First-principles data

- Ba1 H3 Ni1 (P63/mmc): r2SCAN meta-GGA maximum magnetic moment on an individual atom 0.34 μ_B, magnetization 0.00 T, magnitude of the spin polarization at the Fermi level 0.0 %, E(lowest non-FM order) − E(FM) -4 meV per magnetic atom